Calculated properties

At the PBEsol ΔSCF on r²SCAN+rVV10 geometries level, a C atom (bonded to 3 H and N; C-N 1.47 Å; one of 5 alike) of intact adsorbed ZrCp(NMe2)3 on bare α-Al2O3(0001) (coverage 0.73 per nm²) (remark: its lab check passed, but had no case like this; partly dissociated, with a bond stretched by over 18%; at best metastable, as a reacted form is lower) shows a C 1s binding energy (referenced to the vacuum level of the adsorbate-free surface, calibrated to one measured line) of 290.43 eV.
According to r²SCAN+rVV10, the etch step (*Si)SiF3 + H2O(g) → *SiH + SiF3(OH)(g) (H2O breaking the last Si-Si back bond; once the site has reacted with 2 F2) on F-Si(111) surface with each top Si atom singly terminated (1.15 nm² slab model) (remark: not checked against measurements; an adsorbed atom starts beneath the surface; may include the relief of strain in an etched pit; other bonds change too) has an energy of reaction for infinitely separated reactants and products of -1.53 eV, an energy of the adsorbed products relative to the separated reactants of -2.00 eV and a desorption energy E_des of the volatile product of 0.47 eV.
According to LAK on r²SCAN geometries, an O atom (bonded to 2 In and 2 Zn; 3.47 Å from the defect) at interstitial H (charge -1; as a hydroxyl; nearest metals Zn at 2.3 Å, In at 2.6 Å, In at 2.8 Å, Zn at 2.9 Å and In at 2.9 Å) in amorphous In-Ga-Zn oxide (In:Ga:Zn = 5:1:6) (remark: such values missed their lab check; a learned potential made the glass; it may ionize in a larger cell; metals trap two of the electrons, and in HSE06 such forms are almost never as stable as charge +1) has a ¹⁷O quadrupolar coupling constant C_Q of 2.89 MHz.
At the DD-PBE0 on r²SCAN+rVV10 geometries level, rutile TiO2 with 1 Zn for Ti and 1 W for Ti in 8 formula units (lowest arrangement found, stress-free, space group Cm) (remark: not checked against measurements; functionals give different space groups) shows a theoretical VBM–CBM gap of 3.27 eV.
According to DFT-r2SCAN, Si3N4 in P63/m (β-Si3N4-type structure, in biaxial tension in (11-20), equal strains in the plane, free along its normal) has a volumetric strain under a biaxial strain of 12% of 14.8 %, a volumetric strain under a biaxial strain of 14% of 17.1 % and a volumetric strain under a biaxial strain of 16% of 19.1 %.
According to RPBE on r²SCAN+rVV10 geometries, single Au atom on freestanding InSe monolayer with one Se vacancy in the top Se layer (remark: the same calculation in r2SCAN+rVV10 missed its lab check) has a maximum binding energy over all sites, relative to the free atom (positive = bound) of 1.87 eV, a penetration transition-state energy vs. free atom of -0.23 eV, an energy at the most stable site relative to an adatom on the pristine sheet of -1.50 eV and an energy at the through-sheet saddle point with respect to an adatom on the defect-free sheet of 0.14 eV.
According to r²SCAN+rVV10, an S vacancy near the interface of amorphous HfO2 on monolayer MoS2 (1.5 Å into the monolayer MoS2 from interface 1, total charge +1, reaction: H in the S vacancy → the vacancy + H on a nearby anion) (remark: one path at one site in one model; not checked against measurements) has an activation barrier in the forward direction of 1.51 eV.
According to DD-PBE0 on HSE06 geometries, the P-F pair (P_Si–F_O) in alpha-quartz silicon(IV) oxide in P3_221, no. 154 (charge -1, spin 1/2, about C1 symmetry, nucleus: Si with 3 O at 1.67 to 1.71 Å, 1 F at 1.69 Å and 1 P at 2.47 Å, 2.47 Å from the atom with the most spin) (remark: this charge is never the stable one; the isotropic part lacks core polarization) has a ²⁹Si Fermi contact term of -532 MHz and an A_dip(²⁹Si) (A∥ = A_iso + 2A_dip) of -26.7 MHz.
At the PBEsol ΔSCF on r²SCAN+rVV10 geometries level, an N atom (bonded to 2 C and Zr, and to Hf of the surface; one of 2 alike) of intact adsorbed Zr(NMe2)4 on hydroxylated monoclinic HfO2(-111) surface (2.3 terminal OH/nm², 2.3 bridging OH/nm²) (areal coverage of 0.76 per square nanometer) (remark: its lab check passed, but had no case like this; at best metastable, as a reacted form is lower) shows a N 1s binding energy (referenced to the vacuum level of the adsorbate-free surface, calibrated to one measured line) of 402.93 eV.
According to ωB97M-V//ωB97X-D3(BJ), gaseous Ru(EtCp)Et(CO) (name: carbonyl(ethyl)(ethylcyclopentadienyl)ruthenium) (remark: not checked against measurements) has an ionisation energy (vertical) of 7.41 eV, an AIE of 6.90 eV, an adiabatic electron affinity (rearranged anion) of 0.67 eV and a vertical photodetachment energy of the anion in its rearranged form of 1.68 eV.
According to transition-state theory on optB88-vdW//r²SCAN+rVV10, the reaction Hf(NMe2)4 → C8H23HfN4* + H* (by C-H scission; Hf(NMe2)4 = tetrakis(dimethylamido)hafnium) at a full inhibitor layer of isopropanol (bound by iPrOH → C3H7O* + ½ H2; 3.8 per nm²), less one molecule per cell, on bare Ru(0001) (1.57 nm² cell, gas at 10 Pa) (remark: not checked against measurements; assumes that the H is carried off; no path to this product was searched; the inhibitors move aside, over an unknown barrier; with estimated vibrations) has a log10 of the site-normalised net rate (s⁻¹) at 150 °C, parallel reactions not considered of 0.1, a log10 of the site-normalised net rate (s⁻¹) at 250 °C, parallel reactions not considered of -1.2 and a log10 of the site-normalised net rate (s⁻¹) at 350 °C, parallel reactions not considered of -2.1.
According to r²SCAN+rVV10, a shorted capacitor of polar (Pca21) Hf0.5Zr0.5O2 (111) between Al(111) electrodes (6 cation planes thick, ordered alloy, fcc Al strained to fit the film, abrupt single-domain model, polarization counted from cubic fluorite, at the interface that the polarization points toward) (remark: not checked against measurements) has an areal number density of film Zr to electrode Al contacts of 13.3 per nm², a shortest Zr(film)–Al(electrode) distance of 3.10 angstrom and an avg. contact length, film Zr to electrode Al of 3.33 angstrom.
At the rev-vdW-DF2 on r²SCAN+rVV10 geometries level, the reaction Ga-O + H2 → Ga-H + H-O of one molecule with one Ga-O bond in amorphous InGaZnO4 (mean over 3 typical bonds) (remark: barely checked against measurements; a learned potential made the glass; probably about 0.2 eV too low, to judge by coupled cluster on molecules; the search is unsure in glasses with a metal; reducing the cations instead may be far more favourable; at some sites the attacked bond doesn't fully break) shows a transition state energy ETS (referenced to the free gas and pristine glass) of 2.13 eV.
According to rev-vdW-DF2, free-standing pristine monolayer 1H-TaS2 (in a periodic sheet of 48 atoms) has a net spin magnetisation of 0.00 μ_B and a radius of the widest straight channel through the sheet (to the nuclei) of 1.91 Å.
At the DFT-r2SCAN level, Cl interstitial in an amorphous Ga-Zn mixed oxide (Ga:Zn = 1:1 by moles of metal) (at a site where it rests at charge -1 as a chloride ion, with Cl bonded to Zn at 2.34 Å, Ga at 2.58 Å, Zn at 2.79 Å, Fermi level at the conduction band minimum, against ½Cl2) (remark: a learned potential made the glass; not checked against measurements; one site in one model) shows a charged-state formation energy (q = -1) of -1.12 eV.
At the r²SCAN+rVV10//PBE0-D3(BJ) level, the gas-phase reaction SiH3N(C(CH3)(NCH(CH3)2))(CH(CH3)2) → SiH3N(C(CH3)(NCH(CH3)2))(CHCH3) + CH3 (remark: not checked against measurements) shows a reaction enthalpy at 298 K of 276.0 kJ/mol.
According to PBE0-D3(BJ)//ωB97X-D3(BJ), the gas-phase dissociative electron attachment e⁻ + PMe3 → PMe2 + CH3⁻ (remark: not checked against measurements) has a thermochemical threshold at 0 K of 3.09 eV.
According to G0W0@r²SCAN + r²SCAN relaxation energies, a Ti-for-Ca substitution (Ti_Ca) in fluorite calcium difluoride (remark: less sure for a partly filled d or f shell; the host's gap may be too narrow; not converged with the cell's size; not checked against measurements) has a (2+/+) charge transition level above the VBM of 4.57 eV.
At the HSE06 + a hydrogenic model with r²SCAN's band mass level, a B-for-Sn substitution (B_Sn) in romarchite (tin(II) oxide) (remark: an unsure finite-size correction; this method missed its lab check) shows a (+/0) charge transition level above the VBM of 0.33 eV and a (+/0) charge transition level below the CBM of 0.01 eV.
At the PBEsol on rescaled r²SCAN geometries level, carbon trapped by the titanium vacancy in titanium monosilicide in Pnma, no. 62 (C coordination: 2 Si + 3 Ti, vacancy E_f included, C ref.: CH4 with H2 evolved, Ti ref.: pure element) (remark: not checked against measurements) shows an energy of solution ΔE_sol (ZPE not included) of 5.86 eV and an E_sol incl. r2SCAN ZPE of 5.31 eV.
According to DFT-HSE06, monoclinic P21/c Hf0.75Zr0.25O2 with 3.12% cation-site Ba doping and 1.56% of O sites vacant for charge compensation (zero pressure, one Hf23Zr8BaO63 SQS) (remark: not checked against measurements) has a theoretical VBM–CBM gap (counting any defect levels) of 5.46 eV.
According to harmonic transition-state theory on rev-vdW-DF2, the reaction RhCl(CO)2* → Rh(CO)2* + Cl* on Al/Rh-terminated RhAl(110) (remark: this method missed its lab check on barriers; it probably has a faster way to split; no saddle was found on the path) has a log10 kf(200 °C) in s⁻¹ of 12.1, a log10 kf(300 °C) in s⁻¹ of 12.4, a log10 kf(400 °C) in s⁻¹ of 12.7, a log10 of the backward rate constant in site⁻¹ s⁻¹ at 300 °C and unit coverages of 5.6 and a log₁₀ of the surface reaction probability per collision from the gas phase at 300 °C of 0.0.
According to ωB97M-V//ωB97X-D3(BJ), the gas-phase reaction MoH2Cp2 + SiH3OSiOSiH3 → MoH(SiH(OSiH3)2)Cp2 (second reactant: a molecular model of a twofold Si, which is a silylene; surface modeled: silica) (remark: not checked against measurements) has an enthalpy of reaction at 298 K of -187.9 kJ/mol, a ΔGr at 1 bar and 100 °C of -113.7 kJ/mol, a ΔGr at 1 bar and 200 °C of -93.4 kJ/mol, a ΔGr at 1 bar and 300 °C of -73.2 kJ/mol and a ΔGr at 1 bar and 400 °C of -53.2 kJ/mol.
At the transition-state theory on ωB97M-V//PBE0-D3(BJ) level, the gas-phase reaction MoEt6 → MoHEt5 + C2H4 (remark: not checked against measurements) shows a base-10 logarithm of the high-pressure limiting rate constant (in s⁻¹) at 200 °C of 4.5, a base-10 logarithm of the high-pressure limiting rate constant (in s⁻¹) at 300 °C of 6.1 and a base-10 logarithm of the high-pressure limiting rate constant (in s⁻¹) at 400 °C of 7.3.